Simulation summary

[PBE] titanium nitride (TiN), -4.5% (001) biaxial strain: D(E) averaged from about 0.2 eV below to about 0.2 eV above E_F = 0.386 states/eV per atom, mean Fermi velocity ⟨v_F⟩ = 7.473 10⁵ m/s, total energy per atom referenced to zero strain = 94.27 meV atom⁻¹, direction-averaged in-plane stress σ_ip (positive for tension) = -39.02 GPa
[AM05] α-NiS in P63/mmc, +3.6% biaxial strain in the (0001) plane: D(E) averaged from about 0.2 eV below to about 0.2 eV above E_F = 0.720 states/eV per atom, mean Fermi velocity ⟨v_F⟩ = 3.499 10⁵ m/s, total energy per atom referenced to zero strain = 25.39 meV atom⁻¹, direction-averaged in-plane stress σ_ip (positive for tension) = 8.588 GPa
[rev-vdW-DF2] WNbSe2Te2 in #156 (remark: doubtful: the average over energy may be far from the value at the Fermi level itself, and can even change the other way): D(E) averaged from about 0.2 eV below to about 0.2 eV above E_F = 0.561 states/eV per atom
[PBEsol] TiSe2, sheet, -0.5% biaxial strain in its plane: D(E) averaged from about 0.2 eV below to about 0.2 eV above E_F = 0.319 states/eV per atom, total energy per atom referenced to zero strain = 0.325 meV atom⁻¹, avg. in-plane σ_2D (tension > 0) = -0.369 N/m
[TPSS] HfZr4C2P3 in R-3m: D(E) averaged from about 0.2 eV below to about 0.2 eV above E_F = 0.341 states/eV per atom
[PBEsol] cadmium tin telluride (Cd3SnTe4) in #123: D(E) averaged from about 0.2 eV below to about 0.2 eV above E_F = 0.300 states/eV per atom
[PBEsol] LaTiPb in P63/mmc: D(E) averaged from about 0.2 eV below to about 0.2 eV above E_F = 1.125 states/eV per atom
[LAK] Li-Ag-Cu compound LiAgCu in #74: D(E) averaged from about 0.2 eV below to about 0.2 eV above E_F = 0.302 states/eV per atom
[PBE] cubic LiWO3 in #221 (remark: doubtful): D(E) averaged from about 0.2 eV below to about 0.2 eV above E_F = 0.201 states/eV per atom
[vdW-DF-cx] ordered Ta0.5Nb0.5N in #187: D(E) averaged from about 0.2 eV below to about 0.2 eV above E_F = 0.192 states/eV per atom, mean Fermi velocity ⟨v_F⟩ = 4.399 10⁵ m/s
[r2SCAN] Ir-Pt-Al compound IrPt3Al6 in #156: D(E) averaged from about 0.2 eV below to about 0.2 eV above E_F = 0.242 states/eV per atom
[PBEsol] copper cadmium tin oxide (Cu2CdSnO4) in #164, +3.6% biaxial strain in (0001), no Poisson relaxation (remark: doubtful): D(E) averaged from about 0.2 eV below to about 0.2 eV above E_F = 0.468 states/eV per atom, total energy per atom referenced to zero strain = 19.63 meV atom⁻¹
[LDA] MnBi2P2I2 in #166, -1% (0001) biaxial strain (remark: doubtful): D(E) averaged from about 0.2 eV below to about 0.2 eV above E_F = 0.368 states/eV per atom, spin polarisation in the vicinity of the Fermi level = -12.51 %
[PBE] hafnium molybdenum nitride (HfMoN2) in #187: D(E) averaged from about 0.2 eV below to about 0.2 eV above E_F = 0.275 states/eV per atom, mean Fermi velocity ⟨v_F⟩ = 2.480 10⁵ m/s, G_VRH = 180.5 GPa, VRH Young's modulus = 447.6 GPa, second-order elastic constant C11 = 511.8 GPa, second-order elastic constant C12 = 169.2 GPa
[PBE] GeGa2Te4, two-dimensional crystal: D(E) averaged from about 0.2 eV below to about 0.2 eV above E_F = 0.280 states/eV per atom
[PBE] hexagonal close-packed rhodium, uniaxial ε_[11-20] = +2.4%, ε_⊥ = 0: D(E) averaged from about 0.2 eV below to about 0.2 eV above E_F = 1.823 states/eV per atom, total energy per atom referenced to zero strain = 9.423 meV atom⁻¹, axial stress under uniaxial loading (tensile positive) = 8.978 GPa